- ordered Sc₀.₂₅In₀.₇₅N (space group R3m): M08-SO theoretical widest gap near the Fermi level 3.443 eV, theoretical gap between filled and empty levels 3.443 eV
- tungstenite (WS₂) (space group P6₃/mmc): HSE06+D3(BJ) theoretical widest gap near the Fermi level 1.314 eV, theoretical gap between filled and empty levels 1.314 eV; vs experimental value: band gap = 1.35 eV (layer-type)
- K3OBr (space group P4/mbm): GW (G0W0@HSE06) theoretical widest gap near the Fermi level 2.845 eV, theoretical gap between filled and empty levels 2.845 eV
- IrGeSe (space group P1̄): HSE06 hybrid DFT theoretical widest gap near the Fermi level 1.473 eV, theoretical gap between filled and empty levels 1.473 eV